DFT results

HSE03 gives Nb2TaTiSi2 in No. 71 a N(E) within ~0.4 eV of E_F of 0.437 states/eV per atom. PBEsol gives Sn7Ge3PbSi in No. 156 (at 1.5 GPa) a N(E) within ~0.4 eV of E_F of 0.103 states/eV per atom. optB88-vdW predicts that Sc6Bi2SbS3 in No. 12 (-0.8% uniaxial strain along [010]) has a N(E) within ~0.4 eV of E_F of 0.523 states/eV per atom. PBEsol predicts that MgMn2Au2Sn in No. 44 (remark: not the ground state) has a N(E) within ~0.4 eV of E_F of 0.723 states/eV per atom, a spin polarization near E_F of -39.00 %, a highest phonon frequency at q = 0 for the cell used in the calculation of 283.9 cm-1 and a maximum spin magnetic moment on a single atom of 3.649 Bohr magnetons.